Calculated properties

- gaseous Ga(OMe), name: methoxogallium: binary-encounter-Bethe (BEB) theory on Hartree-Fock orbitals with an ωB97M-V threshold (remark: not checked against measurements) Maxwellian electron-impact ionization rate coefficient at T$_e$ = 2 eV 2.6e-16 m³/s, Maxwellian electron-impact ionization rate coefficient at T$_e$ = 3 eV 1.9e-15 m³/s, Maxwellian electron-impact ionization rate coefficient at T$_e$ = 5 eV 1.1e-14 m³/s, Maxwellian electron-impact ionization rate coefficient at T$_e$ = 10 eV 5.3e-14 m³/s